Calculations on the step HF* + O* → OH* + F* on the (0001) facet of Co with r2SCAN+rVV10//rev-vdW-DF2 (remark: the same calculation in rev-vdW-DF2 missed its lab check; a lower minimum lies just before the saddle; the top lies below the separated reactants or products) yield an Ea relative to separately adsorbed reactants of -0.40 eV.
Calculations on the band of the Ge-H stretch of GeH bonded to three Si (one mode per cell) at the reacting site before the step Cl* + H* → HCl(g) (at neighbouring atoms of two dimers in one row (Ge-Cl and Ge-H)) on otherwise pristine 2×1-reconstructed silicon (001) surface (cell covering 2.4 square nanometres) with rev-vdW-DF2 yield a harmonic wavenumber of 2012 1/cm.
With r²SCAN, we obtain for fluorine incorporated in place of oxygen in an amorphous In-Ga-O network (In-to-Ga ratio of 1 to 2) (defect charge +1, fluoride anion with Ga–F bonds of 1.87 Å and 1.92 Å) (remark: a learned potential made the glass) a maximum harmonic wavenumber ν̃_max of the defect atoms, host held fixed of 518 1/cm and a Bader charge of that F of -0.78 e.
Calculations on the point defect In_{C} in 4H-silicon carbide (4H phase, h site of the C sublattice, +1 charge state, spin moment 2 μB, excluding scattering by free carriers, isotropic average) with r2SCAN + T-matrix and Boltzmann transport (remark: this method missed its lab check on dopants that give free carriers; the defect's scattering is probably a little low; leaves out scattering by the defect's spin or reorientation) yield a defect concentration giving ΔκL/κL,0 = −10% at 300 K of 1.5e+18 per cm³ and a defect concentration giving ΔκL/κL,0 = −50% at 300 K of 2.5e+19 per cm³.
Calculations on the reaction BH3(g) → BH2* + H* (dissociative adsorption) at the two atoms of one dimer (bare Ge and bare Ge) on bare Ge0.875Sn0.125(001)-2×1 surface, epitaxially strained to germanium (−1.9%) (cell cross-section 2.56 nm² parallel to the surface) with rev-vdW-DF2//r2SCAN+rVV10 (remark: r2SCAN+rVV10 missed its lab check on barriers; one random arrangement of the alloy) yield a forward reaction barrier from the adsorbed state of 0.19 eV and a saddle-point energy relative to the separated reactants of -0.97 eV.
Calculations on the reaction N-H* + HfCp2Cl2 → N-Hf(C5H5)2Cl* + HCl (HfCp2Cl2 = dichlorobis(cyclopentadienyl)hafnium) on amorphous Si3N4 with 4.3 NH2 and 4.3 NH per nm² (1.16 nm² cell) with ωB97M-V//r2SCAN+rVV10 (remark: r2SCAN+rVV10 missed its lab check on barriers; its edge-sharing tetrahedra may be unusually reactive; one patch of a glass that a learned potential made; the adsorbed and transition states count from slightly different forms of the surface; the slab has a lower form) yield a transition-state energy relative to the adsorbed state of 1.05 eV.
With rev-vdW-DF2, we obtain for the reaction OH* → H* + O* on Al-terminated RuAl(100) precovered with 20.5 O per nm² (1.07 nm² cell) (remark: this method missed its lab check on clean surfaces' barriers; the layer has a lower arrangement that the search missed; the barrier may be too high, as the path starts above the reactants' lowest state; the saddle has no imaginary mode on a rigid slab; the surface itself rearranges; may include a further rebuilding of the surface) a change in transition-state energy from the clean surface, with both energies relative to the gas of 0.66 eV.
With r2SCAN+rVV10 with HSE06 band edges, we obtain for N on Se's site in wurtzite CdSe (space group P63mc) (in the growth that favours it most, with chemical potentials relative to the elements of -1.03 eV for N and -1.45 eV for Se) (remark: not checked against measurements) a formation energy in the +3 charge state with the Fermi level at the valence band maximum of 4.08 eV, a formation energy in the +2 charge state with the Fermi level at the valence band maximum of 3.84 eV, a formation energy in the +1 charge state with the Fermi level at the valence band maximum of 3.94 eV, a formation energy in the 0 charge state with the Fermi level at the valence band maximum of 3.68 eV, a formation energy in the -1 charge state with the Fermi level at the valence band maximum of 3.87 eV and a formation energy ΔEf with the Fermi level at the center of the bandgap of 3.08 eV.
With a collision-limit estimate on r2SCAN-D4//PBE0-D3(BJ) with Lindemann falloff, we obtain for the gas-phase reaction Al(acac)Cl2 → AlCl2 + acac (acac: acetylacetonate) (remark: not checked against measurements) a log10(k_max / s⁻¹) at 300 °C in 100 Pa N2, with k_max an upper bound on the rate constant of -31.0.
With rev-vdW-DF2, we obtain for CHC* → CH* + C* on I-precovered Ru(0001) (5.9 I/nm²) (1.02 nm² of surface per periodic cell) (remark: this method missed its lab check on clean surfaces' barriers) an activation barrier relative to the adsorbed reactant of 1.13 eV, an Ea,rev (from separately adsorbed products) of 1.44 eV and a change in transition-state energy from the clean surface, with both energies relative to the gas of 1.26 eV.
With GGA-PBEsol, we obtain for a 5-atom In cluster on bare α-Al2O3(0001) (unreacted with the surface) (remark: the same calculation in r2SCAN+rVV10 missed its lab check; the flat form isn't level) an energy of the heaped or upright form less the flat-lying form of 0.35 eV.
Calculations on the reaction BH2F* → BHF* + H* on Mo(111) with RPBE//rev-vdW-DF2 (remark: not checked against measurements) yield a ΔE_rxn (species adsorbed separately) of -0.21 eV.
With r²SCAN, we obtain for an In atom (neighbours O at 2.13, 2.19, 2.22, 2.23, 2.23 and 2.29 Å; nearest metal Ga at 3.09 Å; 4.83 Å from the defect) at an O vacancy (charge +1; the missing O was bonded to 1 In and 2 Ga; nearest metals Ga at 1.7 Å, Ga at 1.7 Å, In at 2.6 Å, In at 3.6 Å and In at 3.9 Å) in amorphous InGaO_x (In/Ga = 1/1) (remark: not checked against measurements; a learned potential made the glass; this method's Ga and In couplings were 30 to 70% too small in two measured radicals; the isotropic part lacks core polarization; this form is never the stable one in HSE06) a ¹¹⁵In isotropic hyperfine coupling constant of 65.2 MHz, a ¹¹⁵In A-tensor principal value (smallest by absolute value) of 63.3 MHz, a ¹¹⁵In hyperfine coupling tensor principal component (intermediate in magnitude) of 63.8 MHz and a principal value of A(¹¹⁵In) with the largest magnitude of 68.5 MHz.
Calculations on the point defect Cr_{Ga} in β-gallia (space group C2/m, #12) (charge 0, spin 3/2, on the Ga site with 6 O at a mean 2.00 Å, about Cs symmetry, nucleus: Ga with 4 O at 1.83 to 1.86 Å, 3.3 Å from the atom with the most spin) with HSE06 (remark: the isotropic part lacks core polarization) yield a smallest-magnitude principal value of the ⁶⁹Ga hyperfine tensor of 8.08 MHz, an intermediate-magnitude principal value of the ⁶⁹Ga hyperfine tensor of 8.09 MHz and a ⁶⁹Ga A-tensor eigenvalue of largest magnitude of 10.4 MHz.
With LC-ωPBE-D3(BJ)/SMD//B3LYP-D4, we obtain for the aqueous cleavage of the Ti-N bond of Ti(NH2)3-NHTi(NH2)3 (a cluster model of a nitrogen-rich nitride of Ti) by H3PO4 (3 additional explicit H₂O, etchant at 1 mol L⁻¹, path starting with binding of the new group at the metal center) (remark: this method missed its lab check; rough, as its top isn't a saddle; the metal has fewer neighbors than in many solids, so may react far more easily than its film; the metal may hold too few waters; ωB97M-V's barriers on metals are below measured ones; forms with a further bridge, which can be much lower, were left out) an activation free energy at 25 °C (largest rise from the reactants or any earlier minimum) of 54.3 kJ mol⁻¹ and a lg(k/s⁻¹) per bond from Eyring theory at 25 °C and c(etchant) = 1 mol/L of 3.3.
Calculations on Ru on Ge's site in zinc-blende GeSi (space group F-43m) (in the growth that favours it most, with chemical potentials relative to the elements of -1.7 eV for Ru and 0 eV for Ge) with r2SCAN with HSE06 band edges (remark: not checked against measurements) yield a formation energy in the 0 charge state with the Fermi level at the valence band maximum of 2.44 eV, a formation energy in the -1 charge state with the Fermi level at the valence band maximum of 3.39 eV, a formation energy in the -2 charge state with the Fermi level at the valence band maximum of 4.73 eV and a formation energy ΔEf with the Fermi level at the center of the bandgap of 2.44 eV.
Calculations on the reaction SiCl* → Cl* + Si* on Si/Ti-terminated C54-TiSi2(131) (axes a < b < c) with optB88-vdW//rev-vdW-DF2 (remark: not checked against measurements) yield a ΔE_rxn (species adsorbed separately) of -1.07 eV.
Calculations on the gas-phase reaction Al(CH3CH(CH3)O)Cl2 → Al(CH3)Cl2 + CH3CHO with r2SCAN-D4//PBE0-D3(BJ) (remark: the same calculation in ωB97M-V missed its lab check on main-group barriers; the saddle lies below the separated products) yield an activation enthalpy at 298 K (one step) of 122.3 kJ mol⁻¹.
Calculations on thermally activated (plasma-free) ALD of TaSi2 on TaSi2(10-12) with Si termination, exposures in the order TaBr5, SiHCl3, H2 (doses: 10 Pa for 2 s then 100 Pa for 10 s then 100 Pa for 10 s, with 5 s purges) with a mean-field microkinetic model on rev-vdW-DF2 (worse than guessing on published processes) (remark: this model missed its lab check; some by-products' volatility is assumed; saturation is unsure, as dense layers rebuild the surface; etching; that may be false, as this functional puts deposition too far uphill) yield a net Si GPC at 300 °C of -0.48 atoms/nm² and a net Ta GPC at 300 °C of -0.24 atoms/nm².
With r2SCAN+rVV10, we obtain for FE Hf0.5Zr0.5O2(111) (Pca2_1) between N-terminated VN(111) plates with no voltage across them (6 cation planes thick, ordered alloy, rock-salt VN strained to fit the film, abrupt single-domain model, polarization counted from cubic fluorite, planes counted from the interface that the polarization points away from) (remark: not checked against measurements; the electrode is strained by up to 6.9%; an electrode reconstructed) an out-of-plane polar cation–anion displacement in cation layer 1 of 0.13 angstrom, an out-of-plane polar cation–anion displacement in cation layer 2 of 0.16 angstrom, an out-of-plane polar cation–anion displacement in cation layer 3 of 0.16 angstrom, an out-of-plane polar cation–anion displacement in cation layer 4 of 0.16 angstrom, an out-of-plane polar cation–anion displacement in cation layer 5 of 0.15 angstrom and an out-of-plane polar cation–anion displacement in cation layer 6 of 0.20 angstrom.
Calculations on the gas-phase dissociative ionization e⁻ + WF3Cl → WF3⁺ + Cl + 2 e⁻ with r2SCAN-D4//ωB97X-D3(BJ) (remark: not checked against measurements; a ground state's spin is unsure) yield a thermochemical onset at 0 K of 12.29 eV.
With dielectric-dependent range-separated hybrid r2SCAN, we obtain for an adatom of Au on free-standing monolayer SnO (remark: such values missed their lab check) a donor level (+1/0) above Ev of 2.49 eV, a donor level (+1/0) below Ec of 3.13 eV, a vacuum-referenced (+1/0) charge transition level of -4.57 eV, an acceptor level (0/−1) above Ev of 2.76 eV, an acceptor level (0/−1) below Ec of 2.86 eV and a vacuum-referenced (0/-1) charge transition level of -4.29 eV.
With ωB97M-V//ωB97X-D3(BJ), we obtain for H atom loss from gas-phase SiH2Cl⁻ to give SiHCl⁻ (remark: not checked against measurements) an energy change on dissociation at 0 K of 3.25 eV.
Calculations on the adsorbed product of the step O-H* + O-GaEt2* → (O)2GaEt* + C2H6 (earlier: GaEt3 binds at O-H and loses Et as C2H6) on OH-terminated amorphous SiO2 (4.1 OH nm⁻²) (θ = 0.69 nm⁻²) with r2SCAN on r2SCAN+rVV10 geometries (remark: one small patch, and a learned potential made the glass; the surface is metastable, as it has a lower form; the product may have lower forms) yield a vacuum level with the adsorbate relative to that of the adsorbate-free surface of -0.28 eV.